DFT results

PBEsol+DMFT run on Ta-Rh-Al compound TaRh2Al (P4/mmm) finished: maximum long-time d-shell magnetic moment in the paramagnetic phase = 0.000 μ_B, highest instantaneous on-site magnetic moment of the d electrons = 1.186 μ_B, effective mass enhancement = 1.039
r2SCAN meta-GGA run on YZn2Ge (yttrium zinc germanide) (P4/mmm), (001)-plane biaxial strain: +0.8% finished: electronic DOS in a window of about ±0.2 eV centered on the Fermi energy = 0.268 states/eV per atom, mean carrier speed at the Fermi energy = 9.657 10⁵ m/s, E_strain = 1.382 meV/atom, average in-plane stress (tensile positive) = 1.519 GPa
DFT (PBEsol) run on Mn2GaGe (manganese gallium germanide) (Fm-3m) finished: bulk modulus B_0 = 182 GPa
B3LYP run on CaNa2SSnTe3 (Cm), +3% biaxial (100) strain at constant perpendicular cell length finished: calculated E_gap = 2.0 eV